Simulation summary

Task: estimate the r²SCAN+rVV10 with HSE06 band edges result for O on P's site in K3Na2SnP3 in Cmce (site 16g at 0.16 0.22 0.6) (remark: further charges may be stable).
Answer: number of unpaired electrons in the +1 charge state 0.00 and number of unpaired electrons in the 0 charge state 1

Task: estimate the r²SCAN with HSE06 band edges result for a fluorine substitutional on oxygen in AgCuAl2O4 in P-6m2, #187 (Wyckoff position 2g (0, 0, 0.18)) (remark: further charges may be stable).
Answer: number of unpaired electrons in the +1 charge state 0.00 and number of unpaired electrons in the 0 charge state 1

Q: What does r²SCAN with HSE06 band edges give for a carbon substitutional on oxygen in Zr3O3N2 in Cm, #8 (Wyckoff site 2a, x = 0.55, y = 0, z = 0.01) (remark: further charges may be stable)?
A: The number of unpaired electrons in the +4 charge state is 0.00, the number of unpaired electrons in the +3 charge state is 1, the number of unpaired electrons in the +2 charge state is 0.00 and the number of unpaired electrons in the -2 charge state is 0.00.

Q: What does r²SCAN with HSE06 band edges give for interstitial S in CdBeS2 in Pna21?
A: The number of unpaired electrons in the +2 charge state is 0.00, the number of unpaired electrons in the +1 charge state is 1, the number of unpaired electrons in the 0 charge state is 0.00 and the number of unpaired electrons in the -2 charge state is 0.00.

Q: What does r²SCAN with HSE06 band edges give for a germanium-on-hafnium antisite in HfGe2O6 in C2/c, #15?
A: The number of unpaired electrons in the +1 charge state is 1, the number of unpaired electrons in the 0 charge state is 0.00 and the number of unpaired electrons in the -2 charge state is 0.00.

Q: What does r²SCAN with HSE06 band edges give for a calcium vacancy in Ca5(BO3)3F in Cm, #8 (crystallographic site 4b, atomic coordinates (0.11, 0.38, 0.29))?
A: The number of unpaired electrons in the -1 charge state is 1 and the number of unpaired electrons in the -2 charge state is 0.00.

Q: What does r²SCAN+rVV10 with HSE06 band edges give for N on Se's site in In2Se2S in I41md?
A: The number of unpaired electrons in the +1 charge state is 0.00, the number of unpaired electrons in the 0 charge state is 1 and the number of unpaired electrons in the -1 charge state is 0.00.

Q: What does r²SCAN with HSE06 band edges give for a scandium-on-tellurium antisite in Sc(TeO3)F in Pnna, #52?
A: The number of unpaired electrons in the +1 charge state is 0.00, the number of unpaired electrons in the 0 charge state is 1 and the number of unpaired electrons in the -1 charge state is 0.00.

Q: What does r²SCAN with HSE06 band edges give for a magnesium vacancy in AgMg2GaS4 in I-42m, #121 (remark: further charges may be stable)?
A: The number of unpaired electrons in the +2 charge state is 0.00, the number of unpaired electrons in the 0 charge state is 2, the number of unpaired electrons in the -1 charge state is 1 and the number of unpaired electrons in the -2 charge state is 0.00.

Task: estimate the r²SCAN with HSE06 band edges result for a carbon substitutional on oxygen in benitoite-type BaSi4O9 (Wyckoff position 6k (0.4, 0.26, 0.25)) (remark: further charges may be stable).
Answer: number of unpaired electrons in the +4 charge state 0.00, number of unpaired electrons in the +3 charge state 1, number of unpaired electrons in the +2 charge state 0.00, number of unpaired electrons in the 0 charge state 2, number of unpaired electrons in the -1 charge state 1 and number of unpaired electrons in the -2 charge state 0.00

Task: estimate the r²SCAN with HSE06 band edges result for an arsenic vacancy in ordered ZnGeAs0.5P1.5 in C2, #5 (remark: further charges may be stable).
Answer: number of unpaired electrons in the 0 charge state 1 and number of unpaired electrons in the -1 charge state 0.00

Task: estimate the r²SCAN with HSE06 band edges result for a silicon substitutional on vanadium in wolframite-type indium vanadate.
Answer: number of unpaired electrons in the +2 charge state 1, number of unpaired electrons in the +1 charge state 0.00, number of unpaired electrons in the 0 charge state 1 and number of unpaired electrons in the -1 charge state 0.00

Q: What does r²SCAN+rVV10 with HSE06 band edges give for As on Se's site in RbAgSe4 in P212121 (site 4a at 0.14 0.36 0.82)?
A: The number of unpaired electrons in the +1 charge state is 0.00, the number of unpaired electrons in the 0 charge state is 1 and the number of unpaired electrons in the -1 charge state is 0.00.

Q: What does r²SCAN+rVV10 with HSE06 band edges give for Mn on Mg's site in SrMg2As2 in P-3m1 (remark: further charges may be stable)?
A: The number of unpaired electrons in the 0 charge state is 5.

Q: What does r²SCAN with HSE06 band edges give for a magnesium substitutional on scandium in ordered Sc0.125Al0.875N in Cm, #8 (remark: further charges may be stable)?
A: The number of unpaired electrons in the 0 charge state is 1 and the number of unpaired electrons in the -1 charge state is 0.00.

Q: What does r²SCAN with HSE06 band edges give for a zinc vacancy in AgZn2GaSe4 in I-42m, #121?
A: The number of unpaired electrons in the +2 charge state is 0.00, the number of unpaired electrons in the 0 charge state is 0.00, the number of unpaired electrons in the -1 charge state is 1 and the number of unpaired electrons in the -2 charge state is 0.00.

Task: estimate the r²SCAN with HSE06 band edges result for a nitrogen substitutional on oxygen in indium tellurate (In2TeO6) in P321, #150 (Wyckoff position 6g (0.09, 0.21, 0.22)).
Answer: number of unpaired electrons in the +3 charge state 0.00, number of unpaired electrons in the +2 charge state 1, number of unpaired electrons in the +1 charge state 0.00, number of unpaired electrons in the 0 charge state 1 and number of unpaired electrons in the -1 charge state 0.00

Q: What does r²SCAN with HSE06 band edges give for La on Ca's site in CaWO4 in I41/a (remark: further charges may be stable)?
A: The number of unpaired electrons in the +1 charge state is 0.00 and the number of unpaired electrons in the 0 charge state is 1.

Task: estimate the r²SCAN with HSE06 band edges result for Ni on Zr's site in Sr2Zr3O8 in C2/m (site 4h at 0 0.26 0.5) (remark: further charges may be stable).
Answer: number of unpaired electrons in the +3 charge state 1, number of unpaired electrons in the +2 charge state 0.00, number of unpaired electrons in the 0 charge state 0.00, number of unpaired electrons in the -2 charge state 2, number of unpaired electrons in the -3 charge state 1 and number of unpaired electrons in the -4 charge state 0.00

Task: estimate the r²SCAN with HSE06 band edges result for substitutional iodine in cubic diamond (carbon).
Answer: number of unpaired electrons in the +3 charge state 0.00, number of unpaired electrons in the +2 charge state 1, number of unpaired electrons in the +1 charge state 0.00 and number of unpaired electrons in the 0 charge state 1

Task: estimate the r²SCAN+rVV10 with HSE06 band edges result for a cobalt substitutional on tin in CuAlSnSe4 in I-4, #82.
Answer: number of unpaired electrons in the +1 charge state 0.00, number of unpaired electrons in the 0 charge state 5, number of unpaired electrons in the -1 charge state 4 and number of unpaired electrons in the -2 charge state 3

Task: estimate the r²SCAN with HSE06 band edges result for an aluminum substitutional on titanium in baddeleyite-type titanium dioxide.
Answer: number of unpaired electrons in the +1 charge state 0.00, number of unpaired electrons in the 0 charge state 1 and number of unpaired electrons in the -1 charge state 0.00

Task: estimate the r²SCAN with HSE06 band edges result for a sulfur-on-zinc antisite in zinc thiogallate (ZnGa2S4) in P-42m, #111 (remark: further charges may be stable).
Answer: number of unpaired electrons in the +3 charge state 1, number of unpaired electrons in the +1 charge state 1, number of unpaired electrons in the 0 charge state 0.00 and number of unpaired electrons in the -2 charge state 0.00

Q: What does r²SCAN with HSE06 band edges give for a nitrogen substitutional on oxygen in CaS3O10 in P2_1/c, #14 (atomic position 4e: 0.18, 0.65, 0.35)?
A: The number of unpaired electrons in the +1 charge state is 0.00, the number of unpaired electrons in the 0 charge state is 1 and the number of unpaired electrons in the -1 charge state is 0.00.

Q: What does r²SCAN+rVV10 with HSE06 band edges give for an aluminum vacancy in CdAlSbS in R3m, #160 (remark: further charges may be stable)?
A: The number of unpaired electrons in the +1 charge state is 0.00, the number of unpaired electrons in the -1 charge state is 0.00 and the number of unpaired electrons in the -2 charge state is 1.

Q: What does r²SCAN with HSE06 band edges give for a carbon-on-sulfur antisite in B2CS in I-42d, #122?
A: The number of unpaired electrons in the -1 charge state is 1 and the number of unpaired electrons in the -2 charge state is 0.00.

Task: estimate the r²SCAN+rVV10 with HSE06 band edges result for Fe on Cu's site in Cu2InAlTe4 in I-4 (site 2c at 0 0.5 0.25).
Answer: number of unpaired electrons in the +1 charge state 4 and number of unpaired electrons in the 0 charge state 3

Task: estimate the r²SCAN with HSE06 band edges result for a lanthanum-on-silver antisite in La3AgO6 in P2/m, #10.
Answer: number of unpaired electrons in the +3 charge state 1, number of unpaired electrons in the +2 charge state 0.00 and number of unpaired electrons in the 0 charge state 0.00

Q: What does r²SCAN with HSE06 band edges give for N on O's site in Li2Mg2(SO4)3 in Pbcn (site 8d at 0.18 0.17 0.74)?
A: The number of unpaired electrons in the +1 charge state is 2, the number of unpaired electrons in the 0 charge state is 1 and the number of unpaired electrons in the -1 charge state is 0.00.

Q: What does r²SCAN with HSE06 band edges give for a chromium substitutional on zinc in CdZn2S3 in Cc, #9 (Wyckoff site 4a, x = 0.0, y = 0.25, z = 0.5)?
A: The number of unpaired electrons in the +2 charge state is 2, the number of unpaired electrons in the +1 charge state is 3, the number of unpaired electrons in the 0 charge state is 4 and the number of unpaired electrons in the -1 charge state is 5.

Q: What does r²SCAN with HSE06 band edges give for an aluminum substitutional on germanium in barium hexafluorogermanate (BaGeF6) in R-3m, #166 (remark: further charges may be stable)?
A: The number of unpaired electrons in the 0 charge state is 1 and the number of unpaired electrons in the -1 charge state is 0.00.

Task: estimate the r²SCAN+rVV10 with HSE06 band edges result for a cadmium vacancy in ordered CdTe0.25Se0.75 in Pmm2, #25 (Wyckoff site 1a, x = 0, y = 0, z = 0) (remark: further charges may be stable).
Answer: number of unpaired electrons in the +2 charge state 0.00, number of unpaired electrons in the 0 charge state 0.00, number of unpaired electrons in the -1 charge state 1 and number of unpaired electrons in the -2 charge state 0.00